r2SCAN meta-GGA gives Li substituting for Ni in LaNiO3 (R-3c) (1 in 8) a density of states within about 0.4 eV of the Fermi level of 0.099 states/eV per atom, a spin polarisation near the Fermi level of 69.69 %, a net spin moment of the cell of 5 μB and a largest spin moment on one atom of 1.055 μB.